Calculated properties

formula & space group & case & theory & remark & ²³Na isotropic hyperfine coupling constant [MHz] & anisotropic ²³Na hyperfine constant b (A∥ = a + 2b) [MHz] \\
\hline
magnesium oxide & #225 & Na–Ti complex (NaMg–TiMg), charge -1, spin 1, about C2v symmetry, nucleus: Na with 6 O at 2.21 to 2.23 Å, part of the defect, 2.96 Å from the atom with the most spin & r2SCAN on HSE06 geometries & the isotropic part lacks core polarization & -0.17 & 0.74 \\